Task: estimate the PBEsol ΔSCF on r²SCAN+rVV10 geometries result for a Hf atom (bonded to 4 Cl, and to 2 N of the surface) of intact adsorbed HfCl4 on Si(100)-(2×1), with one NH2 and one H on each dimer, and every NH2 on the same side of the row (coverage 0.85 per nm²) (remark: its lab check passed, but had no case like this; its calibration, in a metal, may not carry over; less sure, as electrons probably drifted into a level that the hole pulls down; less sure for a transition metal in a compound).
Answer: core-level Hf 4f7/2 binding energy (from the vacuum level of the adsorbate-free surface, calibrated to one measured line) 20.78 eV

Q: What does PBEsol ΔSCF on r²SCAN+rVV10 geometries give for a Hf atom (in C8H13HfO; bonded to O and 6 C, and to O of the surface) of the adsorbed product of the step O-H* + Hf(MeCp)2Me(OMe) → O-Hf(MeCp)Me(OMe)* + MeCpH on (101)-oriented α-cristobalite SiO₂ with a single-silanol surface concentration of 4.9 × 10¹⁴ cm⁻² (coverage 0.61 × 10¹⁴ cm⁻²) (remark: its lab check passed, but had no case like this; its calibration, in a metal, may not carry over; the product may have lower forms; less sure for a transition metal in a compound)?
A: The core-level Hf 4f7/2 binding energy (from the vacuum level of the adsorbate-free surface, calibrated to one measured line) is 21.26 eV.

Task: estimate the r²SCAN ΔSCF on r²SCAN+rVV10 geometries result for a surface Hf atom (bonded to 6 O, and to N of the adsorbate; 1.5 Å below the adsorbate-free surface's top heavy atom) beside intact adsorbed SiMe3(NHSiMe3) on hydroxyl-covered monoclinic HfO₂(1̄11) with OH densities of 2.3 nm⁻² (terminal) and 2.3 nm⁻² (bridging) (coverage 0.76 × 10¹⁴ cm⁻²) (remark: its lab check passed, but had no case like this; its calibration, in a metal, may not carry over; less sure for a transition metal in a compound).
Answer: core-level Hf 4f7/2 binding energy (from the vacuum level of the adsorbate-free surface, calibrated to one measured line) 21.46 eV

Q: What does PBEsol ΔSCF on r²SCAN+rVV10 geometries give for a Hf atom (in Cl3Hf; bonded to 3 Cl, and to O of the surface) of the adsorbed product of the step O-H* + HfCl4 → O-HfCl3* + HCl on Si₃N₄(0001) (β phase, OH: 6.0 nm⁻², NH: 6.0 nm⁻²) (coverage 0.67 × 10¹⁴ cm⁻²) (remark: its lab check passed, but had no case like this; the surface is metastable, as it has a lower form; its calibration, in a metal, may not carry over; the product may have lower forms; less sure, as electrons probably drifted into a level that the hole pulls down; less sure for a transition metal in a compound)?
A: The core-level Hf 4f7/2 binding energy (from the vacuum level of the adsorbate-free surface, calibrated to one measured line) is 22.99 eV.